trigonal Cu3CdZn2Te6 in P3m1; PBEsol; lowest ω_opt(Γ) (< 0 if imaginary) 18.76 cm⁻¹
BaMgSe2 in Cmcm, on the lattice of BaMgS2; PET-OMat-S (machine-learned potential); lowest ω_opt(Γ) (< 0 if imaginary) -48.63 cm⁻¹
orthorhombic Ca2PtAu in Amm2; PBEsol; lowest ω_opt(Γ) (< 0 if imaginary) 66.84 cm⁻¹
trigonal NaMgCuF6 in P312; PBEsol; lowest ω_opt(Γ) (< 0 if imaginary) 126.5 cm⁻¹